First-principles data

Compound; Case; Theory; Remark; Out-of-plane electric field in the film (negative if it opposes the polarization) [MV/cm]
a shorted capacitor of wurtzite Al0.67Sc0.33N (0001) between Mo(110) electrodes; 8 cation planes thick, ordered alloy with zigzag chains of the rarer cation, at -1% biaxial strain, bcc Mo strained to fit the film, abrupt single-domain model; RPBE on r2SCAN+rVV10 geometries; "not checked against measurements; the electrode is strained by up to 5.3%"; -0.4
short-circuited Ru(0001)/ZrO2(111)/Ru(0001) capacitor with a polar Pca2_1 film; 6 cation planes thick, hcp Ru strained to fit the film, abrupt single-domain model, polarization counted from cubic fluorite, with 1 O added for each outermost cation at its top interface, polarized toward the top interface; r2SCAN+rVV10; not checked against measurements; 3.5
Cu(111)/wz-Zn0.67Mg0.33O(0001)/Cu(111) heterostructure under short-circuit conditions; 8 cation planes thick, ordered alloy with zigzag chains of the rarer cation, fcc Cu strained to fit the film, abrupt single-domain model; r2SCAN+rVV10; "not checked against measurements; a band edge is near the Fermi level in r2SCAN+rVV10, so carriers may spill into the film"; 1.7
short-circuited Pt(111)/Hf0.5Zr0.5O2(111)/Pt(111) capacitor with the film in the ferroelectric Pca2_1 phase; 6 cation planes thick, ordered alloy, fcc Pt strained to fit the film, abrupt single-domain model, polarization counted from cubic fluorite, with 1/2 H added for each outermost cation at its top interface, polarized away from the top interface; r2SCAN+rVV10; not checked against measurements; 1.7